Within r2SCAN meta-GGA, an Al-for-Mg substitution (AlMg) in sellaite (magnesium difluoride) is found to have a no. of unpaired electrons for defect charge +1 of 0.0 and a no. of unpaired electrons for defect charge 0 of 1.